Computed values

At the PET-OMAD-S (machine-learned potential) level, Ti3AlB4 [Pmmm] shows a ΔEf of -0.93 eV atom⁻¹.
According to r2SCAN meta-GGA, wurtz-stannite Cu2MgSe4Si has a ΔEf of -0.64 eV atom⁻¹.
At the SevenNet-l3i5 (machine-learned potential) level, Sc3HfSb2C2 [P3m1] shows a ΔEf of -0.79 eV atom⁻¹.
According to DFT (PBEsol), Al3Cd5 [P4/mmm] has a ΔEf of 0.12 eV atom⁻¹.
At the MS-PBEl level, V8Rh [I4/mmm] (remark: doubtful: it includes the strain energy of another functional's geometry) shows a ΔEf of -0.20 eV atom⁻¹.
At the PET-OMat-S+D3(BJ) (machine-learned potential) level, GeLiP [P3m1] shows a ΔEf of -0.33 eV atom⁻¹.
According to SevenNet-l3i5 (machine-learned potential), Al2AsB2P3 [Pm] has a ΔEf of -0.29 eV atom⁻¹.
According to HSE06 hybrid DFT, CsP2RbSr2 [P4mm] has a ΔEf of -0.78 eV atom⁻¹.
At the HSE06 hybrid DFT level, AlCu2O2ScTe2 [P4mm] shows a ΔEf of -1.44 eV atom⁻¹.
At the DFT (PBEsol) level, Al3RuSn2Y3 [P-62m] shows a ΔEf of -0.72 eV atom⁻¹.
At the r2SCAN meta-GGA level, SrAu2ZnGa [I-4m2] shows a ΔEf of -0.60 eV atom⁻¹.
According to r2SCAN+D4, ZnGa2O4 [Imma] has a ΔEf of -2.01 eV atom⁻¹.
At the r2SCAN meta-GGA level, RbAlCl6 [P1] shows a ΔEf of -1.54 eV atom⁻¹.
According to PET-MAD-S 1.6 (machine-learned potential), Pd7Li [Fm-3m] has a ΔEf of -0.17 eV atom⁻¹.
At the PET-OMat-S (machine-learned potential) level, Mo2NiAl3 [R-3m] shows a ΔEf of -0.33 eV atom⁻¹.
According to r2SCAN meta-GGA, Ti3WRu4 [P4/mmm] has a ΔEf of -0.57 eV atom⁻¹.
According to DFT (PBEsol), AlCNbZr [P6_3mc] has a ΔEf of -0.66 eV atom⁻¹.
According to HSE06 hybrid DFT, AgHg2ScSe4 [I-42m] has a ΔEf of -0.73 eV atom⁻¹.
According to DFT (PBEsol), InRu2Y3 [P4/mmm] has a ΔEf of -0.39 eV atom⁻¹.
At the DFT (PBEsol) level, C6Nb2TaVW2 [Amm2] shows a ΔEf of -0.34 eV atom⁻¹.
At the r2SCAN+D4 level, Cu8O3Se [F-43m] shows a ΔEf of -0.22 eV atom⁻¹.
According to r2SCAN meta-GGA, YLuO4 [C2/m] has a ΔEf of -3.22 eV atom⁻¹.
According to DFT (PBEsol), Al3As3GaP [Pmm2] has a ΔEf of -0.43 eV atom⁻¹.
At the r2SCAN+D3(BJ) level, Hf2Pt2Se7Te [Pm] shows a ΔEf of -0.88 eV atom⁻¹.
According to DFT (PBEsol), ClF3Li2Pd [Amm2] has a ΔEf of -1.87 eV atom⁻¹.
According to DFT-LDA, GaAl4P4As [R3m] has a ΔEf of -0.56 eV atom⁻¹.
At the HSE06 hybrid DFT level, W2IrCo [I4/mmm] shows a ΔEf of 0.06 eV atom⁻¹.
At the MS-PBEl level, AsBIn3P3 [Cm] (remark: doubtful: it includes the strain energy of another functional's geometry) shows a ΔEf of -0.02 eV atom⁻¹.
According to r2SCAN+rVV10, BiSbSTe2 [C2/m] has a ΔEf of -0.24 eV atom⁻¹.
According to DFT-LDA, PtS3SeW [P3m1] (remark: doubtful: it includes the strain energy of another functional's geometry) has a ΔEf of -0.48 eV atom⁻¹.
At the DFT (PBEsol) level, BIn3N3P [Amm2] shows a ΔEf of -0.04 eV atom⁻¹.
According to DFT-LDA, BaH6NiZn [P-6m2] has a ΔEf of -0.38 eV atom⁻¹.